formula	symmetry	system	theory	remark	result
AuMg8Rh2	P-1	neutral Mg vacancy (next to 1 Au, 6 Mg and 3 Rh), 33-atom cell	HSE12	-	density of states within about 0.4 eV of the Fermi energy 0.307 states/eV per atom
BiPd9Sn2	P4/mmm	Zn-for-Sn substitution, 1 in 4	BEEF-vdW	doubtful: the average over energy may be far from the value at the Fermi level itself, and can even change the other way	density of states within about 0.4 eV of the Fermi energy 0.494 states/eV per atom
MgTaIr2	P4/mmm	neutral Ta vacancy, 32-atom cell	DFT-PBEsol	-	density of states within about 0.4 eV of the Fermi energy 0.432 states/eV per atom
cubic titanium trialuminide	-	Ni-for-Ti substitution, 25% Ni	MS2	-	density of states within about 0.4 eV of the Fermi energy 0.414 states/eV per atom
ScRhCu4	F-43m	neutral Sc-on-Rh antisite, 24-atom cell	DFT-PBEsol	-	density of states within about 0.4 eV of the Fermi energy 0.626 states/eV per atom
Ni2PdSn	P4/mmm	-	DFT-PBEsol	-	density of states within about 0.4 eV of the Fermi energy 0.751 states/eV per atom; Hill shear modulus 79.25 GPa; VRH Young's modulus 208.1 GPa; elastic stiffness c11 269.3 GPa; elastic stiffness c12 146.4 GPa; elastic stiffness c13 147.4 GPa
Pd4In3Al	P4/mmm	-	DFT-PBEsol	doubtful	density of states within about 0.4 eV of the Fermi energy 0.317 states/eV per atom
Sc10In3Te3	P-62m	-	mBEEF	-	density of states within about 0.4 eV of the Fermi energy 0.777 states/eV per atom
Zr3Pt2AuAl3	P31m	Ni substituting for Pt, 1 in 6	mBEEF	-	density of states within about 0.4 eV of the Fermi energy 0.514 states/eV per atom
Ir2Ni	Pnma	neutral Ir vacancy (site 2 of 2), 24-atom cell	DFT-HSE06	-	density of states within about 0.4 eV of the Fermi energy 0.927 states/eV per atom
MgRh4Zr3	R-3m	neutral Mg-on-Rh antisite defect (14-fold site), 32-atom cell	DFT-PBEsol	-	density of states within about 0.4 eV of the Fermi energy 0.740 states/eV per atom
Ga2NTa4	Pbam	-	DFT-r2SCAN	-	density of states within about 0.4 eV of the Fermi energy 0.358 states/eV per atom
CGa6Nb10	P-31m	Sn-for-Ga substitution, 1 in 12	SG4	-	density of states within about 0.4 eV of the Fermi energy 0.534 states/eV per atom
Co7FePt8	C2/m	-	DFT-r2SCAN	-	density of states within about 0.4 eV of the Fermi energy 0.766 states/eV per atom; spin polarisation of the electronic states near the Fermi level -59.03 %; largest local magnetic moment (spin contribution) 3.373 μB
HfS2Se2Ta	P3m1	P-for-S substitution (next to 3 Hf), 1 in 8	r2SCAN+D3(BJ)	-	density of states within about 0.4 eV of the Fermi energy 0.350 states/eV per atom
Nb4Rh	R-3m	neutral interstitial C atom, 35-atom cell	DFT-r2SCAN	-	density of states within about 0.4 eV of the Fermi energy 0.834 states/eV per atom
BaPdSi2Sn	I4mm	-	WC	-	density of states within about 0.4 eV of the Fermi energy 0.344 states/eV per atom
Mo6Nb5Ti	Immm	neutral Nb vacancy (site 2 of 3), 24-atom cell	HSEsol	-	density of states within about 0.4 eV of the Fermi energy 0.780 states/eV per atom
Ba3Ge16Ir4	Fmmm	-	DFT-HSE06	-	density of states within about 0.4 eV of the Fermi energy 0.369 states/eV per atom
CaGeZn	P63/mmc	neutral Ge vacancy, 24-atom cell	vdW-DF3-opt2	-	density of states within about 0.4 eV of the Fermi energy 0.360 states/eV per atom
AuCu5Sn4	P1	neutral Cu interstitial, 30-atom cell	r2SCAN+SOC	-	density of states within about 0.4 eV of the Fermi energy 0.304 states/eV per atom
Hf2S2SeTe	P1	neutral Se vacancy (site 2 of 2), 24-atom cell	rVV10	doubtful: it relaxed to a cell whose proportions differ from the given one's by over 8%	density of states within about 0.4 eV of the Fermi energy 0.373 states/eV per atom
Cu7Ni2	P-31m	neutral Cu vacancy (next to 10 Cu and 2 Ni), 27-atom cell	DFT (LDA)	-	density of states within about 0.4 eV of the Fermi energy 0.608 states/eV per atom
SrAu2AgZn2	P-3m1	neutral Au interstitial, 36-atom cell	HISS	-	density of states within about 0.4 eV of the Fermi energy 0.324 states/eV per atom
Al5NbRh4	P4/mmm	Ta-for-Nb substitution, 1 in 4	DFT-r2SCAN	-	density of states within about 0.4 eV of the Fermi energy 0.322 states/eV per atom
Hf3Se9TeV2	P3m1	Ga-for-vanadium substitution (next to 6 Se), 1 in 6	rVV10	-	density of states within about 0.4 eV of the Fermi energy 0.355 states/eV per atom; spin polarisation of the electronic states near the Fermi level 60.48 %; total spin magnetic moment of the cell 4.429 μB; largest local magnetic moment (spin contribution) 1.313 μB
half-Heusler NiSbTi	-	Pb-for-Sb substitution, 1 in 8	DFT-PBEsol	-	density of states within about 0.4 eV of the Fermi energy 1.208 states/eV per atom
Ag3CrS4	I-42m	neutral Ag vacancy (site 1 of 2), 32-atom cell	DFT-HSE06	-	density of states within about 0.4 eV of the Fermi energy 0.301 states/eV per atom; spin polarisation of the electronic states near the Fermi level 74.48 %; total spin magnetic moment of the cell 3 μB; largest local magnetic moment (spin contribution) 1.974 μB
Ag2Au5Mg	C2/m	Cd-for-Mg substitution, 1 in 4	DFT-HSE06	-	density of states within about 0.4 eV of the Fermi energy 0.239 states/eV per atom
B4NiZr	Cmmm	-	DFT-PBEsol	-	density of states within about 0.4 eV of the Fermi energy 0.299 states/eV per atom
NbTe4W	P-3m1	Bi-for-W substitution, 1 in 6	DFT (LDA)	-	density of states within about 0.4 eV of the Fermi energy 0.616 states/eV per atom
Ag2Pd2Sr7	Imm2	neutral Ag vacancy (8-fold site), 33-atom cell	DFT-PBEsol	-	density of states within about 0.4 eV of the Fermi energy 0.612 states/eV per atom